## In4AlAs5 (space group I-4), (100) surface, 9.5 Å film
r2SCAN+rVV10 results
surface energy per unit area: 1.01 J/m^2

## MoIr5(010) surface (space group No. 12), thickness t = 5.8 Å
HSE06 results
remark: doubtful: it includes the strain energy of another functional's geometry
surface energy per unit area: 3.59 J/m^2

## EuAu2Ge2(100) surface (space group No. 139), thickness t = 6.6 Å
HISS results
remark: doubtful: it includes the strain energy of another functional's geometry
surface energy per unit area: 0.91 J/m^2

## PtPd2Te3Se3(11-20) surface (space group No. 156), thickness t = 7.8 Å
WC results
remark: doubtful: it includes the strain energy of another functional's geometry
surface energy per unit area: 0.87 J/m^2

## InGa4P2Sb3 (space group R3m), (11-20) surface, 8.4 Å film
r2SCAN+D3(BJ)-ATM+SOC results
remark: doubtful: it includes the strain energy of another functional's geometry
surface energy per unit area: 0.65 J/m^2

## Cu2FeAlO4(10-10) surface (space group No. 164), thickness t = 7.3 Å
GGA-PBEsol results
remark: doubtful: the run may have ended in a false, metastable or unconverged electronic or spin state
surface energy per unit area: 0.89 J/m^2

## SrPdIn(001) surface (space group No. 62), thickness t = 4.2 Å
vdW-DF3-opt2 results
remark: doubtful: it includes the strain energy of another functional's geometry
surface energy per unit area: 0.83 J/m^2

## La3Ni4Ga2(010) surface (space group No. 12), thickness t = 4.2 Å
LDA results
remark: doubtful: it includes the strain energy of another functional's geometry
surface energy per unit area: 1.39 J/m^2

## YTi2Co3(110) surface (space group No. 123), thickness t = 4.2 Å
MACE-MPA-0 (machine-learned potential) results
surface energy per unit area: 1.27 J/m^2

## Hf2Zr2NbN5(010) surface (space group No. 44), thickness t = 6.8 Å
HSE06 results
remark: doubtful: it includes the strain energy of another functional's geometry
surface energy per unit area: 1.47 J/m^2

## Sb4Te3(11-20) surface (space group No. 166), thickness t = 6.5 Å
r²SCAN results
surface energy per unit area: 0.38 J/m^2

## TiIr2RhAl4 (space group R-3m), (11-20) surface, 4.3 Å film
r²SCAN results
remark: not the ground state
surface energy per unit area: 1.74 J/m^2